DFT results

Within DFT-PBE, CaBe2Ge2-type SrPt2As2 is found to have a cell volume per atom of 20.6 Å³ per atom.

Within DFT-PBE, GaVO4 in Cmmm is found to have a formation energy per atom of -2.01 eV per atom.

ordered Rb0.5Na0.5PbCl3 in P4/mmm was studied in PBE+D3, where its cell volume per atom equals 37.1 Å³ per atom.

Within MACE-MPA-0 (machine-learned potential), S2MoO9 in P-3m1 is found to have a cell volume per atom of 11.1 Å³ per atom.

Within PET-OMat-S (machine-learned potential), Fe4Ni in Fmmm (-1% biaxial strain in the (001) plane) is found to have a cell volume per atom of 11.3 Å³ per atom.

Within PBE+D4, a two-dimensional (2D) nanosheet of GaSe is found to have a lowest Γ-point phonon frequency excluding acoustic modes (imaginary reported as negative) of 54.49 cm-1.

MoRu in Pm-3m was studied in DFT-PBE, where its average DOS within approximately ±0.2 eV of the Fermi level equals 1.837 states/eV per atom, its average Fermi velocity equals 3.622 10⁵ m/s, its spin polarization ratio near the Fermi energy equals 20.76 %, its largest atomic spin magnetic moment equals 0.431 Bohr magnetons and its ΔE (vs. P-3m1 phase) equals 222.0 meV atom⁻¹.

Within DFT-PBE, NbFe6Ge6 in P6/mmm (+4.5% shear strain between [1-100] and [0001]) is found to have a mean NN distance of 2.486 angstrom, a distance from niobium to the closest atom in its first coordination shell of 2.731 angstrom and a maximum first-shell bond length around niobium of 3.303 angstrom.

NbW2MoS8 in Imm2 (-3% uniaxial strain along [001]) was studied in PBE+D3(BJ), where its maximum first-shell bond length around tungsten equals 2.414 angstrom and its mean ε_trans equals 0.547 %.

Mg4CuO5 in I4/m was studied in PBE+D3(BJ), where its magnetic moment equals 0.07 μB/atom.

ZrCoBi in F-43m (+1.5% uniaxial strain along [110]) was studied in PET-OMAD-S (machine-learned potential), where its elastic strain energy equals 2.120 meV atom⁻¹ and its axial stress under uniaxial loading (tensile positive) equals 2.301 GPa.

Ge5Si7 in P3m1 (-1.5% biaxial strain in the (10-10) plane) was studied in DFT-PBE, where its cell volume per atom equals 21.2 Å³ per atom.